First-principles data

Task: estimate the PBEsol on HSE06 geometries result for a defect pair of an aluminum dopant on a hafnium site and a tungsten dopant on a hafnium site in monoclinic HfO2 (space group P2_1/c, no. 14) (charge -1, spin 1, about C1 symmetry, nucleus: Hf with 7 O at 2.02 to 2.32 Å, 3.35 Å from the atom with the most spin).
Answer: net spin on the atom (in its Voronoi cell) 0.010 electrons